First-principles data

compound & symmetry & case & functional & volume [Å³/atom] \\
\hline
Hg2SSe & P3m1 & -1% uniaxial strain along [0001] & Stillinger-Weber (force field) & 26.5 \\
MoReS4 & Cm & +1% biaxial strain in the (100) plane & PBE+D3(BJ) & 17.3 \\
stannite copper cadmium tin sulphide & No. 121 & - & DFT (PBE) & 22.2 \\
ZrTiN2O & Cm & at 20 GPa & CHGNet 0.3.0 (machine-learned potential) & 10.4 \\